First-principles data

[HSE06] LaPdGa (P-6m2): compression modulus = 76 GPa